1. KGaH2 (potassium gallium hydride) in Cmcm, (001) face, 4.5 Å thick film: HSE06 EA 1.5 eV
2. Ca-Ni-Zn compound Ca2NiZn7 in C222: LDA (remark: doubtful) density of states N(E) averaged over approximately EF ± 0.4 eV 0.457 states/eV per atom
3. NbIrCo in P63/mmc: PBEsol c33 542.4 GPa, c44 107.8 GPa, polycrystalline Poisson's ratio ν (Hill average) 0.309, longitudinal wave velocity of the polycrystalline aggregate 5.747 km s⁻¹, transverse elastic wave velocity in the polycrystal 3.022 km s⁻¹, Debye temperature (elastic) 421.4 K
4. V4SiSb2(101) surface in I4/mcm, 8.4 Å thick film: r²SCAN density of states N(E) averaged over approximately EF ± 0.2 eV 0.753 states/eV per atom